DFT results

Q: What does AMSET without the carriers' screening of phonons (r2SCAN's bands fitted to HSE06's, with spin-orbit coupling) give for the potassium indium selenide KIn3Se4 (I422, No. 97) (temperature: 600, bands: hse06, carriers: electrons, doping: 19)?
A: The Seebeck coefficient with 10¹⁹ electrons per cm³ at 600 K by AMSET is -464 μV/K, the peak power factor with electrons at 600 K by AMSET is 13.4 μW/(cm K²), the peak power factor with electrons at 600 K by AMSET along the best axis is 24.2 μW/(cm K²), the ratio of the best axis's peak power factor with electrons at 600 K by AMSET to the worst axis's at that doping is 3.1 and the peak figure of merit with electrons at 600 K for an assumed lattice is 0.53.

Q: What does AMSET without the carriers' screening of phonons (r2SCAN's bands fitted to HSE06's, with spin-orbit coupling) give for the Cs-Au compound CsAu (Fm-3m, No. 225) (temperature: 600, bands: hse06, carriers: electrons, doping: 19)?
A: The Seebeck coefficient with 10¹⁹ electrons per cm³ at 600 K by AMSET is -383 μV/K, the peak power factor with electrons at 600 K by AMSET is 8.2 μW/(cm K²), the peak power factor with electrons at 600 K by AMSET along the best axis is 8.2 μW/(cm K²), the ratio of the best axis's peak power factor with electrons at 600 K by AMSET to the worst axis's at that doping is 1.0 and the peak figure of merit with electrons at 600 K for an assumed lattice is 0.37.

Task: estimate the AMSET without the carriers' screening of phonons (r2SCAN's bands fitted to HSE06's, with spin-orbit coupling) result for the sodium gold phosphide Na2AuP (Cmcm, No. 63) (temperature: 600, bands: hse06, carriers: electrons, doping: 19).
Answer: Seebeck coefficient with 10¹⁹ electrons per cm³ at 600 K by AMSET -274 μV/K, peak power factor with electrons at 600 K by AMSET 13.8 μW/(cm K²), peak power factor with electrons at 600 K by AMSET along the best axis 33.1 μW/(cm K²), ratio of the best axis's peak power factor with electrons at 600 K by AMSET to the worst axis's at that doping 9.3 and peak figure of merit with electrons at 600 K for an assumed lattice 0.53

Q: What does AMSET without the carriers' screening of phonons (r2SCAN's bands fitted to HSE06's, with spin-orbit coupling) give for the osmium molybdenum telluride OsMo2Te4 (P-1, No. 2) (temperature: 600, bands: hse06, carriers: electrons, doping: 19)?
A: The Seebeck coefficient with 10¹⁹ electrons per cm³ at 600 K by AMSET is -388 μV/K, the peak power factor with electrons at 600 K by AMSET is 32.0 μW/(cm K²), the peak power factor with electrons at 600 K by AMSET along the best axis is 39.4 μW/(cm K²), the ratio of the best axis's peak power factor with electrons at 600 K by AMSET to the worst axis's at that doping is 2.0 and the peak figure of merit with electrons at 600 K for an assumed lattice is 1.35.

Task: estimate the AMSET without the carriers' screening of phonons (r2SCAN's bands fitted to HSE06's, with spin-orbit coupling) result for Th3Sb4 (I-43d) (temperature: 600, bands: hse06, carriers: electrons, doping: 19).
Answer: Seebeck coefficient with 10¹⁹ electrons per cm³ at 600 K by AMSET -62 μV/K, peak power factor with electrons at 600 K by AMSET 30.2 μW/(cm K²), peak power factor with electrons at 600 K by AMSET along the best axis 30.2 μW/(cm K²), ratio of the best axis's peak power factor with electrons at 600 K by AMSET to the worst axis's at that doping 1.0 and peak figure of merit with electrons at 600 K for an assumed lattice 0.45

Task: estimate the AMSET without the carriers' screening of phonons (r2SCAN's bands fitted to HSE06's, with spin-orbit coupling) result for Zn2GeTe4 (I-4) (temperature: 600, bands: hse06, carriers: electrons, doping: 19).
Answer: Seebeck coefficient with 10¹⁹ electrons per cm³ at 600 K by AMSET -314 μV/K, peak power factor with electrons at 600 K by AMSET 20.0 μW/(cm K²), peak power factor with electrons at 600 K by AMSET along the best axis 20.6 μW/(cm K²), ratio of the best axis's peak power factor with electrons at 600 K by AMSET to the worst axis's at that doping 1.1 and peak figure of merit with electrons at 600 K for an assumed lattice 0.69